{"compound": "ordered Cd0.5Zn0.5S0.75Se0.25", "space_group": "P3m1", "system": "same cell size and shape as Mg2Zn2S3Se", "method": "HSEsol", "calculated E_gap [eV]": 1.72}
{"compound": "Li3Ge2", "space_group": "P4/mbm", "method": "MS2", "calculated E_gap [eV]": 0.00}
{"compound": "MgZn3Se2Te2", "space_group": "Pm", "method": "r²SCAN", "calculated E_gap [eV]": 1.59}
{"compound": "Zn3S2Se", "space_group": "C222", "method": "DFT-LDA", "calculated E_gap [eV]": 0.99}
{"compound": "SnGe2Si3N8", "space_group": "Pm", "system": "-1.2% biaxial strain in the (001) plane", "method": "GGA-PBEsol", "calculated E_gap [eV]": 2.51}
{"compound": "ordered In0.25Ga0.25Al0.5N", "space_group": "P3m1", "method": "HSEsol", "calculated E_gap [eV]": 2.27}
{"compound": "Ti3Mn3InSb", "space_group": "Amm2", "system": "+2.4% (001) biaxial strain, out-of-plane dimension fixed", "method": "GGA-PBEsol", "remark": "doubtful", "calculated E_gap [eV]": 0.00}
{"compound": "ordered Sn0.25Ge0.25Si0.5O2", "space_group": "P2/m", "method": "HSE06@PBE", "calculated E_gap [eV]": 4.02}
{"compound": "Sn2Sb2O7", "space_group": "P21/c", "method": "mBJ", "calculated E_gap [eV]": 2.31}
{"compound": "potassium hydrogen fluoride (KHF2)", "space_group": "I4/mcm", "system": "-2.4% biaxial strain parallel to (110)", "method": "GGA-PBE", "calculated E_gap [eV]": 7.87}
{"compound": "ordered AlSe0.5S0.5", "space_group": "P-6m2", "method": "HSE", "calculated E_gap [eV]": 1.93}
{"compound": "Li6SbBi", "space_group": "R-3m", "system": "+1% biaxial strain parallel to (0001)", "method": "GGA-PBEsol", "calculated E_gap [eV]": 0.51}
{"compound": "bismuth antimonate (BiSbO4)", "space_group": "P-4m2", "system": "at a pressure of 10 GPa", "method": "r²SCAN", "calculated E_gap [eV]": 0.00}
{"compound": "Ti2CoCu", "space_group": "P21/m", "method": "rev-vdW-DF2", "calculated E_gap [eV]": 0.00}
{"compound": "HfCrCN", "space_group": "P3m1", "system": "same cell size and shape as HfMoCN", "method": "rSCAN", "remark": "doubtful", "calculated E_gap [eV]": 0.00}
{"compound": "hafnium orthosilicate (HfSiO4)", "space_group": "Cmmm", "system": "at a pressure of 1.5 GPa", "method": "PBE0@PBE", "calculated E_gap [eV]": 4.52, "experimental value": "HfSiO4 (amorphous) at ambient pressure: band gap 6.0 eV"}
{"compound": "AuAg2I3", "space_group": "Cmcm", "method": "PBE0@PBE", "calculated E_gap [eV]": 1.94}
{"compound": "Sr3Hf2SnO9", "space_group": "P-3m1", "system": "+1.6% biaxial strain parallel to (0001)", "method": "HSE06@PBE", "calculated E_gap [eV]": 5.83}
{"compound": "Sc2V2PtCu", "space_group": "P4/mmm", "method": "r²SCAN", "calculated E_gap [eV]": 0.00}
{"compound": "In4Ga2P3As3", "space_group": "Cm", "system": "+3% biaxial strain parallel to (001)", "method": "HSE", "remark": "doubtful: the step to a band edge, which was taken from another method's bands, may not hold here", "calculated E_gap [eV]": 0.64}
{"compound": "thortveitite-type indium pyrosilicate", "system": "-1.5% biaxial strain parallel to (100)", "method": "HSE06@PBE", "calculated E_gap [eV]": 4.94}
{"compound": "Si2CO6", "space_group": "C222", "method": "HSE06@PBE", "calculated E_gap [eV]": 7.85}
{"compound": "ordered CdS0.25Se0.25Te0.5", "space_group": "P3m1", "system": "uniaxial strain ∥ [0001]: -1%", "method": "WC", "remark": "doubtful: the gap is so narrow that the bands may be crossed or inverted", "calculated E_gap [eV]": 0.10}
{"compound": "silicon dioxide (SiO2)", "space_group": "C2", "method": "GGA-PBE", "calculated E_gap [eV]": 5.73, "experimental value": "SiO2 (α-quartz, P3121): band gap 8.9 eV"}